Calculated properties

According to AM05, a neutral interstitial hydrogen atom (H_{i}) in RbLiTe (P4/nmm, No. 129) (48-atom supercell, elemental reference states) (remark: doubtful: it includes the strain energy of another functional's geometry) has a formation energy of 1.9 eV.

According to r²SCAN, a substitutional ruthenium impurity at the tin site (RuSn) in ilmenite-type CaSnO3 (site fraction 1/8) has a lattice constant a of 5.492 Å, a cell length c of 15.24 Å, a doped-site bond distance d_avg, averaged over the 6 nearest neighbours of 2.025 Å and a relative change in mean atomic volume of -0.754 %.

According to GGA-PBEsol, the Zr3GeO (100) surface (Cmcm, No. 63) (t_film = 7.0 Å) has an electronic DOS in a window of about ±0.2 eV centered on the Fermi energy of 0.752 states/eV per atom.

According to r²SCAN, CaCo2BP (I4mm, No. 107) has a lattice constant a of 3.599 Å and a cell length c of 10.37 Å.

According to SG4, a substitutional niobium impurity at the zirconium site (NbZr) in ZrIrPt2 (P4/mmm, No. 123) (site fraction 1/8) has an electronic DOS in a window of about ±0.4 eV centered on the Fermi energy of 0.508 states/eV per atom.

According to vdW-DF-C09, Ta2W2S3Se5 (Cm) has a theoretical bandgap of 0.0 eV.

According to r2SCAN+D3(BJ), Zr2TiSn2Se10 (P3m1, No. 156) has a lattice constant a of 3.761 Å and a cell length c of 30.80 Å.

According to PBEsol+DMFT, the Sr2NiO3Cl (100) surface (P4/nmm, No. 129) (t_film = 9.5 Å) has a theoretical bandgap of 0.0 eV.

At the LDA level, a sheet of GeBi2Se4 (R-3m, No. 166) (2 ML) shows an ionization energy of 5.5 eV.

At the LDA level, the V3Cr5 (110) surface (P4/mmm, No. 123) (t_film = 4.0 Å) shows a theoretical bandgap of 0.0 eV.

At the r²SCAN level, a substitutional hafnium impurity at the gadolinium site (HfGd) in pyrochlore Gd2Ti2O7 (site fraction 1/8) shows a theoretical width of the largest electronic gap close to EF of 3.151 eV and a theoretical electronic gap between occupied and empty levels of 0.093 eV. Experiment gives undoped Gd2Ti2O7 (cubic pyrochlore, Fd-3m) a band gap of 3.5 eV.

According to HSE, a neutral lead-on-titanium antisite (PbTi) in BaPbTi2O6 (Amm2, No. 38) (30-atom supercell, elemental reference states) (remark: doubtful: it includes the strain energy of another functional's geometry) has a formation energy of 8.4 eV.